## Mg4SnGeSi2O12 (P1)
rSCAN results
remark: doubtful: it includes the strain energy of another functional's geometry
energy of mixing from Mg2GeSiO6 and Mg2SnSiO6 in the Cc structure: 13.75 meV/atom